Computed values

Q: What does r2SCAN give for L12 ScAl3 (Pm-3m) (partner: Al(111))?
A: The r²SCAN adhesion energy per unit area on aluminum (111) is 2.12 J/m^2, the r2SCAN wetting ratio with Al(111) is 1.12 and the r2SCAN interface energy with Al(111) is 0.18 J/m^2.

Task: estimate the r2SCAN result for CaAgTl (#187).
Answer: r²SCAN adhesion energy per unit area on aluminum (111) 1.30 J/m^2 and r2SCAN wetting ratio with Al(111) 0.69

Q: What does r2SCAN give for C40 tantalum disilicide (#181)?
A: The r²SCAN adhesion energy per unit area on aluminum (111) is 2.87 J/m^2, the r2SCAN interface energy with Al(111) is 0.58 J/m^2 and the r2SCAN wetting ratio with Al(111) is 1.52.